## La6RhCo2 (space group P-31m)
r2SCAN+rVV10 results
heat of formation: -0.12 eV atom⁻¹

## Hf6Ga2N (space group Fm-3m, #225)
PBEsol results
heat of formation: -0.63 eV atom⁻¹

## MnNi2Cu (space group I4/mmm, #139)
HSE06 results
remark: doubtful: it includes the strain energy of another functional's geometry
heat of formation: -0.05 eV atom⁻¹

## MgSc2Pd3 (space group P-3m1, #164)
WC results
remark: doubtful: it includes the strain energy of another functional's geometry
heat of formation: -0.88 eV atom⁻¹

## V2Ru2Ga (space group Cmcm, #63)
MS-PBEl results
remark: doubtful: it includes the strain energy of another functional's geometry
heat of formation: -0.42 eV atom⁻¹

## In2SbTe (space group P4/mmm, #123)
HSE06 results
remark: doubtful: it includes the strain energy of another functional's geometry
heat of formation: -0.21 eV atom⁻¹

## Ca2LaYGa4Si4 (space group C2/m, #12)
PBEsol results
heat of formation: -0.59 eV atom⁻¹

## LaCuCoP2 (space group I-4m2)
MACE-MPA-0 (machine-learned potential) results
remark: doubtful: it relaxed to a cell whose proportions differ from the given one's by over 8%
heat of formation: -0.83 eV atom⁻¹

## Ti3Te2 (space group I4/mmm, #139)
vdW-DF2 results
heat of formation: -0.41 eV atom⁻¹

## Y3WHf3N8 (space group R-3m)
MACE-MPA-0 (machine-learned potential) results
heat of formation: -1.55 eV atom⁻¹

## ordered CsRb2Au3Sb0.5As1.5 (space group Pm, #6)
AM05 results
heat of formation: -0.44 eV atom⁻¹

## Al2SiSe (space group I-42d)
HSE06 results
heat of formation: -0.38 eV atom⁻¹

## VCrMnSi (space group F-43m, #216)
OFR2 results
remark: doubtful: it includes the strain energy of another functional's geometry
heat of formation: -0.41 eV atom⁻¹

## Y5P4Sb (space group R-3m)
r2SCAN+SOC results
remark: doubtful: it includes the strain energy of another functional's geometry
heat of formation: -1.78 eV atom⁻¹

## BaSr2Nb2O8 (space group R3m, #160)
SevenNet-l3i5+D3(BJ) (machine-learned potential) results
heat of formation: -2.86 eV atom⁻¹

## HgInCl (space group I4/mmm, #139)
rVV10 results
heat of formation: -0.68 eV atom⁻¹

## Ti3ZnN (space group P6_3/mmc, #194)
r2SCAN results
heat of formation: -0.91 eV atom⁻¹

## Hf3Ru4Al (space group Pmmm)
PBEsol results
heat of formation: -0.74 eV atom⁻¹

## Sr2AuAl (space group R3m, #160)
r2SCAN results
heat of formation: -0.52 eV atom⁻¹

## Sc6GeTe5 (space group C2/m, #12)
HSE06 results
heat of formation: -1.28 eV atom⁻¹

## MgFe3O4 (space group Pm-3m, #221)
LAK results
remark: doubtful: it includes the strain energy of another functional's geometry
heat of formation: -1.72 eV atom⁻¹

## As2S5 (space group Fdd2, #43)
r2SCAN results
heat of formation: -0.10 eV atom⁻¹
experimental value: As2S5 (amorphous): formation enthalpy -146 kJ/mol (298.15 K)

## Mo4Cr5 (space group I4/mmm)
HSE06 results
remark: doubtful: it includes the strain energy of another functional's geometry
heat of formation: 0.67 eV atom⁻¹

## Ta3NbCr4B8 (space group Cm)
r2SCAN results
heat of formation: -0.55 eV atom⁻¹